DFT results

formation of CHF3 and Si(OH)4 from H2O and Si(OH)3(CF3) in aqueous solution, un-ionized molecules at 1 M in pure water, without explicit solvation
functional: LC-ωPBE-D3(BJ)/SMD//B3LYP-D4
remark: checked against only a few measurements
Gibbs energy of reaction at 25 °C: -134.4 kJ/mol

amorphous gallium-zinc oxide (1:2 Ga:Zn), O atom (neighbours Ga at 1.90 Å (which has 4 O), Ga at 2.00 Å (5 O), Zn at 2.03 Å (4 O), Zn at 2.09 Å (4 O)), melt-quench model no. 4, without defects, 1 eV smearing, energy calibration from the experimental ZnO peak position
functional: LAK with a full core hole on r2SCAN geometries
remark: such values missed their lab check; a learned potential made the glass
onset of the O K-edge absorption (where the cross-section reaches 0.25 Mb): 532.36 eV
centroid of the O K-edge absorption (over 528 to 548 eV): 538.85 eV
peak energy of the O K-edge absorption (1st of 2 peaks): 534.2 eV
peak energy of the O K-edge absorption (2nd of 2 peaks): 537.8 eV